First-principles data

At the MEAM (force field) level, TiNiAl₂ [Cmcm, no. 63] (remark: doubtful: it relaxed to a cell whose proportions differ from the given one's by over 8%) shows a shear modulus (VRH average) of 65.30 GPa, an E_Hill of 170.7 GPa, a ν (Hill average) of 0.307, a polycrystalline P-wave velocity of 7.136 km/s, a transverse sound velocity v_t of the polycrystalline aggregate of 3.765 km/s and an elastic-constant Debye temperature T_D of 514.3 K.

According to r2SCAN+SOC, Cd substituting for Cu (site 1 of 2) in AuCu3 [I4/mmm] (1 in 24) (remark: doubtful: it includes the strain energy of another functional's geometry) has a ΔE_sub of 0.21 eV.

At the HSE06 level, the (001) surface of K₂TlVSe₄ [I4̄2m, no. 121] (19.1 Å film) shows a computed E_g^dir of 1.869 eV.

At the HSE06 level, La₃YBiSb₃ [Amm2, no. 38] shows a computed E_g of 0.00 eV.

According to r2SCAN, Rh_In in B2 PdIn (25% Rh) (remark: doubtful: the result may have an error that comes from the set-up or the analysis) has an average distance from the dopant site to its 8 nearest neighbors of 2.791 angstrom.

According to PBEsol, Al_Ca⁰ (18-fold site) in Ca₂Al₃Si₄ [P2₁, no. 4] (36-atom cell) has a DOS near E_F (about ±0.4 eV) of 0.357 states/eV per atom.

At the HSEsol level, PbF3 [Fm-3m] shows a directional harmonic mean hole mass ⟨1/m_h*⟩⁻¹ of 0.794 m0.

At the mBEEF level, ScZrTiNbC₄ [Imma, no. 74] shows a DOS near E_F (about ±0.4 eV) of 0.164 states/eV per atom.

At the vdW-DF3-opt2 level, Hg_Cd (next to 3 S and 1 Te) in MgCd₂STe₂ [P3m1, no. 156] (1 in 8) shows a ΔE_sub of 0.90 eV.

At the MACE-MPA-0+D3(BJ) (machine-learned potential) level, MgCd₂SSe₂ [Cmc2₁, no. 36] shows a cell volume per atom of 26.7 Å³/atom.

At the HSE06 level, ordered PbSnS₀.₅Te₀.₇₅Se₀.₇₅ [P2/m, no. 10] (remark: doubtful: it includes the strain energy of another functional's geometry) shows a Pb₂Sn₂SSe₃–Pb₂Sn₂STe₃ mixing energy (R3̄m endmembers as reference) of 22.12 meV atom⁻¹.

According to r2SCAN, the (112̄0) surface of La₂FeCoO₆ [R3̄, no. 148] (5.4 Å film) has a specific surface energy of 1.11 J/m².